{"formula": "Sc2O3 glass", "case": "one Kr atom, min.-energy site, 1 cell, d(center–nearest atom) = 0.8 Å in pristine glass, min. contact d(Kr···O) = 2.69 Å", "xc": "rev-vdW-DF2 on r²SCAN+rVV10 geometries", "remark": "not checked against measurements; a learned potential made the glass; bonds of the glass change", "incorporation energy E_inc (free-gas reference, negative means bound) [eV]": 2.92}
{"formula": "MoN", "sg": "Pnma", "case": "C trapped at a vacancy of N, C next to 6 Mo, including the vacancy's formation, C taken from diamond, removed N referred to the pure element", "xc": "r²SCAN+rVV10 on rescaled r²SCAN geometries", "remark": "not checked against measurements; the defect's cell may have distorted, which slightly raises its energy", "energy of solution ΔE_sol (ZPE not included) [eV]": 1.12}
{"formula": "lanthanum interstitial in amorphous Y2Si2O7", "case": "charge +3, Fermi level at the gap centre, ⟨lowest-energy site⟩ averaged over the simulation cells", "xc": "DD-PBE0 on r²SCAN geometries", "remark": "not checked against measurements; a learned potential made the glass", "solution energy relative to a free lanthanum atom [eV]": -9.15}
{"formula": "molybdenum interstitial in amorphous Y2Si2O7", "case": "charge +2, Fermi level at the gap centre, ⟨lowest-energy site⟩ averaged over the simulation cells", "xc": "HSE06 on r²SCAN geometries", "remark": "not checked against measurements; a learned potential made the glass", "solution energy relative to a free molybdenum atom [eV]": -3.51}
{"formula": "tantalum nitride", "sg": "P-62m, No. 189", "case": "Co-for-N substitution (Co_N)", "xc": "DFT-r2SCAN", "remark": "not checked against measurements; may not be converged with the cell's size", "dissolution energy of Co with bulk Co and N2 as reference states [eV]": 6.66}
{"formula": "zirconium disilicide", "sg": "Cmcm, No. 63", "case": "vanadium-for-Zr substitution", "xc": "RPBE on r²SCAN geometries", "remark": "not checked against measurements", "defect formation energy of dissolved V, chemical potentials fixed by bulk V and bulk Zr [eV]": 1.81}
{"formula": "amorphous Zr2Al2O7", "case": "one N2 molecule, at one cell's lowest site, centred 2.51 Å from the nearest atom of the undisturbed glass, closest contact N to Al 2.16 Å", "xc": "r²SCAN+rVV10", "remark": "not checked against measurements; a learned potential made the glass; for the intact gas, which may also react with the glass", "incorporation energy E_inc (free-gas reference, negative means bound) [eV]": 0.88, "change in zero-point energy on dissolution [eV]": 0.09}
{"formula": "nickel interstitial in amorphous La2Si2O7", "case": "charge +1, Fermi level at the gap centre, ⟨lowest-energy site⟩ averaged over the simulation cells", "xc": "DFT-r2SCAN", "remark": "not checked against measurements; a learned potential made the glass; the glass settled further in some cells", "insertion energy relative to bulk Ni [eV]": 0.83, "solution energy relative to a free nickel atom [eV]": -3.76}
{"formula": "an extra Sc atom in amorphous sp²-bonded BN", "case": "charge +2, Fermi level at mid-gap, mean over cells' lowest sites", "xc": "DD-PBE0 on r²SCAN geometries", "remark": "not checked against measurements; the glass is a bond-switching model; charge or spin leaves the guest in some cells; the guest binds to a flaw of the glass in some cells; the glass settled further in some cells", "solution energy relative to a free scandium atom [eV]": -6.05}
{"formula": "silicon-rich hydrogenated amorphous silicon nitride (SiN:H) with 13% H (modelled as Si52N56H16)", "case": "one triplet O2 molecule, at one cell's lowest site, centred 2.46 Å from the nearest atom of the undisturbed glass, closest contact O to H 2.47 Å", "xc": "r²SCAN+rVV10", "remark": "not checked against measurements; the glass is a bond-switching model; the search can miss sites where the gas takes an electron or reacts", "incorporation energy E_inc (free-gas reference, negative means bound) [eV]": -0.19, "change in zero-point energy on dissolution [eV]": 0.03}
{"formula": "As2Se3 glass", "case": "one Ar atom, min.-energy site, 1 cell, d(center–nearest atom) = 3.25 Å in pristine glass, min. contact d(Ar···Se) = 3.57 Å", "xc": "PBE0-D3(BJ) on r²SCAN+rVV10 geometries", "remark": "not checked against measurements; a learned potential made the glass", "incorporation energy E_inc (free-gas reference, negative means bound) [eV]": -0.17}
{"formula": "titanium disilicide", "sg": "Cmcm, No. 63", "case": "V_Si–B complex, lowest-energy Si site, B coordinated by 2 Si and 6 Ti, vacancy formation energy included, B from B2H6 with H2 released, Si referenced to the pure element", "xc": "PBEsol on rescaled r²SCAN geometries", "remark": "not checked against measurements", "energy of solution ΔE_sol (ZPE not included) [eV]": 0.62, "impurity solution energy after r2SCAN zero-point correction [eV]": 0.27}
{"formula": "Ta4N5", "sg": "I4/m, No. 87", "case": "Cr-for-Ta substitution (Cr_Ta), rich limits from the elemental reference phases or the onset of spontaneous vacancy formation, neglecting secondary compound phases", "xc": "PBEsol on r²SCAN geometries", "remark": "not checked against measurements", "defect formation energy of dissolved Cr, Ta-rich chemical potentials, bulk Cr reference [eV]": 2.08, "defect formation energy of dissolved Cr, N-rich chemical potentials, bulk Cr reference [eV]": -0.75}
{"formula": "an extra Sn atom in amorphous LaAlO3", "case": "charge +3, Fermi level at mid-gap, mean over cells' lowest sites", "xc": "DD-PBE0 on r²SCAN geometries", "remark": "not checked against measurements; a learned potential made the glass", "solution energy relative to a free tin atom [eV]": -1.80}
{"formula": "single Ga impurity atom in glassy SiO2 with 1 OH group to 6 Si", "case": "charge +3, Fermi level at the gap centre, ⟨lowest-energy site⟩ averaged over the simulation cells", "xc": "r²SCAN+rVV10 on r²SCAN geometries", "remark": "not checked against measurements; the glass is a bond-switching model", "insertion energy relative to bulk Ga [eV]": 5.51, "solution energy relative to a free gallium atom [eV]": 2.48}
{"formula": "germanium interstitial in amorphous Zr2Al2O7", "case": "charge state q = 0, lowest-energy site per supercell, averaged over supercells", "xc": "r²SCAN+rVV10 on r²SCAN geometries", "remark": "not checked against measurements; a learned potential made the glass", "insertion energy relative to bulk Ge [eV]": 2.87, "solution energy relative to a free germanium atom [eV]": -1.18}